DFT results

Crystal; Symmetry; Case; Functional; Remark; Effective activation energy at 300 °C of diffusion by the Ca vacancy, formation plus migration (along c) [eV]; Effective activation energy at 300 °C of diffusion by the Si vacancy, formation plus migration (along c) [eV]; Effective activation energy at 300 °C of diffusion by the divacancy, formation plus migration (along c) [eV]; Effective activation energy at 300 °C of diffusion by the Ca interstitial, formation plus migration (along c) [eV]
CaSi2; #166; Si excess of 0.2 at.%; RPBE + dilute-defect thermodynamics; "the same calculation in r2SCAN missed its lab check on diffusion in compounds; a lower path may exist"; 4.75; 5.77; 4.08; 6.90